Calculations on C$_{5}$H$_{11}$Cl$_{2}$O$_{3}$V [No. 2] with r2SCAN+rVV10 yield a hole effective mass along a direction 18° from [11−1] of 12 m0, a hole effective mass along a direction 4° from [1−11] of 15 m0 and a hole effective mass along a direction 16° from [011] of 39 m0.

Calculations on NiZrSnS3 [P21/m] with r2SCAN+rVV10 yield a hole eff. mass (b direction) of 0.47 m0 and a m$_{h}$* along [101] of 3.2 m0.

Calculations on C$_{2}$H$_{3}$BF$_{4}$LiN [No. 14] with r2SCAN+rVV10 yield a hole eff. mass (b direction) of 13 m0, an effective mass of holes at 7° to the a-axis of 16 m0 and a hole effective mass m$_{h}$* at 7° from the (001) normal of 29 m0.

Calculations on Cs3Sm2TbSe6 [C2/m] with r2SCAN+rVV10 yield a hole effective mass along a of 0.56 m0, a hole eff. mass (b direction) of 0.57 m0 and a hole effective mass perpendicular to the ab plane of 3.7 m0.

With r²SCAN, we obtain for PrKP$_{4}$O$_{12}$ [No. 15] a hole eff. mass (c direction) of 2.3 m0.

Calculations on tellurium dioxide (TeO$_{2}$) [No. 43] with r²SCAN yield a hole eff. mass (c direction) of 1.2 m0, a hole eff. mass (b direction) of 2.8 m0 and a hole effective mass along a of 5.5 m0.

Calculations on ThOSe [P4/nmm] with r²SCAN yield a basal-plane hole effective mass of 0.43 m0 and a hole eff. mass (c direction) of 0.88 m0.

With r²SCAN, we obtain for Gd(SeO3)Br [Pnma] a hole effective mass along a of 3.4 m0, a hole eff. mass (c direction) of 6.9 m0 and a hole eff. mass (b direction) of 10 m0.

Calculations on the potassium manganese gold sulfide KMnAuS$_{2}$ [No. 67] with r2SCAN+rVV10 yield a hole eff. mass (c direction) of 1.1 m0, a hole effective mass along a of 1.9 m0 and a hole eff. mass (b direction) of 12 m0.

With r2SCAN+rVV10, we obtain for In$_{2}$TeS$_{4}$ [No. 87] a basal-plane hole effective mass of 2.2 m0 and a hole eff. mass (c direction) of 2.8 m0.

Calculations on CuMg9O10 [C2/m] with r²SCAN yield a hole eff. mass (b direction) of 2.8 m0.

Calculations on TaO$_{2}$At [No. 63] with r2SCAN+rVV10 yield a hole effective mass along a of 0.31 m0, a hole eff. mass (c direction) of 0.90 m0 and a hole eff. mass (b direction) of 1.6 m0.